Calculated properties

According to r2SCAN+rVV10, the (001) Cs2DyCl5 surface in Pnma (top layer Cs, then Cl and 2 Cl, from the bulk band edges) (remark: 4f levels left out) has a conduction band minimum below the vacuum level of 1.32 eV.
At the r2SCAN+rVV10 with HSE06 band edges level, a P antisite on the Sb site (P_Sb) in Cd2Sn2SbP3 in C2 (in the growth limit that most favours this defect) (remark: Its formation energy is below zero at every Fermi level, so either the crystal takes up this defect in bulk, or a competing phase that would limit it isn't listed) shows a formation energy in the 0 charge state with the Fermi level at the valence band maximum of -0.12 eV.
At the r2SCAN with HSE06 band edges level, Mg on Ga's site in Lu3Ga5O12 in Ia-3d (site 16a at 0 0 0) (remark: further charges may be stable) shows a ZPL (e⁻ capture at q = 0) of 4.18 eV, a relaxation energy for electron capture in charge state 0 of 1.19 eV, an average phonon energy for electron capture in charge state 0 of 54 meV, a HR factor S, lower limit (e⁻ capture, charge state 0) of 22.1, a classical barrier for nonradiative electron capture in the 0 charge state of 1.87 eV and an Eem (radiative e⁻ capture, initial charge 0) of 2.99 eV.
According to r2SCAN+rVV10, a random alloy of Ge0.933Mg0.067Te in R3m has a mixing enthalpy of 8.0 meV atom⁻¹, a regular solution parameter Ω of 0.258 eV per shared site, a volumetric mass density of 6.04 g/cm3 and a relative volume deviation from Vegard's law of 0.0 %.
At the DFT (r2SCAN) level, the (130) surface of Sc6InS4 in Cmcm (ending in half a plane of In over Sc) shows a vacuum work function of 3.18 eV.
At the RPA+ on HSE06's orbitals level, B migration by the interstitial mechanism in La2O3 (hexagonal, charge -1, unpaired electrons: 2) (remark: If the spin changes on the way, to 0 unpaired electrons, the barrier in r2SCAN could be as low as 1.32 eV; If the spin changes on the way, to 0 unpaired electrons, the barrier in HSE06 could be as low as 1.39 eV; this method missed its lab check) shows an activation energy for migration in the (0 0 1) plane of 1.78 eV.
At the hybrid DFT (HSE06) level, diffusion of the F_O-V_O complex in β-gallium oxide (3+ charge state) (remark: The guest and the vacancy have formal charges of one sign, so they may repel, and be kept together only by the definition; this method missed its lab check) shows a migration energy barrier in the [0 1 0] direction of 1.35 eV.
According to r2SCAN+rVV10 with HSE06 band edges, Yb on W's site in WMoS4 in P-3m1 (in the growth that favours it most) (remark: further charges may be stable) has a formation energy in the 0 charge state with the Fermi level at the valence band maximum of 3.98 eV, a formation energy in the -1 charge state with the Fermi level at the valence band maximum of 4.28 eV and a formation energy in the -2 charge state with the Fermi level at the valence band maximum of 5.11 eV.